Within r²SCAN+rVV10, In<sub>2</sub>Te<sub>3</sub> (Imm2, no. 44) is found to have a bulk modulus B<sub>0</sub> of 25 GPa.
BaLaCuO<sub>2</sub>(BO<sub>3</sub>) (P4bm, no. 100) was studied in r2SCAN, where its bulk modulus B<sub>0</sub> equals 117 GPa.
Within r²SCAN+U, FeUO4 (Pca21) is found to have a bulk modulus B<sub>0</sub> of 129 GPa.
Within r2SCAN, ErTiSb (I4/mmm, no. 139) is found to have a bulk modulus B<sub>0</sub> of 82 GPa.
Zn<sub>3</sub>Ga<sub>2</sub>Se<sub>6</sub> (C2, no. 5) was studied in r2SCAN, where its bulk modulus B<sub>0</sub> equals 49 GPa.
NaSn<sub>3</sub>Se<sub>6</sub> (P2<sub>1</sub>/m, no. 11) was studied in r2SCAN, where its bulk modulus B<sub>0</sub> equals 19 GPa.
Within r²SCAN+D4, orthorhombic GeS is found to have a bulk modulus B<sub>0</sub> of 28 GPa. Experimentally, it has a bulk modulus of 40.7 GPa (alpha-SnS type).
Y15WAu16 (Fm-3m) was studied in r2SCAN, where its bulk modulus B<sub>0</sub> equals 96 GPa.
BaCdGeTe4 (Ama2) was studied in r2SCAN, where its bulk modulus B<sub>0</sub> equals 24 GPa.
Mn<sub>5</sub>V<sub>4</sub>O<sub>12</sub> (C2/c, no. 15) was studied in r²SCAN+U, where its bulk modulus B<sub>0</sub> equals 161 GPa.
ordered Mg<sub>0.25</sub>Cd<sub>0.25</sub>Zn<sub>0.5</sub>O (Pm, no. 6) was studied in r2SCAN, where its bulk modulus B<sub>0</sub> equals 129 GPa.
Mg<sub>3</sub>Ga<sub>2</sub>S<sub>6</sub> (R3, no. 146) was studied in r2SCAN, where its bulk modulus B<sub>0</sub> equals 42 GPa.
Within r2SCAN, NbCo<sub>5</sub> (F-43m, no. 216) is found to have a bulk modulus B<sub>0</sub> of 205 GPa.
Within r2SCAN, DyTiSi (P4/nmm, no. 129) is found to have a bulk modulus B<sub>0</sub> of 95 GPa.
Within r2SCAN, ThTa<sub>2</sub>O<sub>7</sub> (C2/m, no. 12) is found to have a bulk modulus B<sub>0</sub> of 188 GPa.
Within r2SCAN, GdPaAs<sub>2</sub> (P4/mmm, no. 123) is found to have a bulk modulus B<sub>0</sub> of 94 GPa.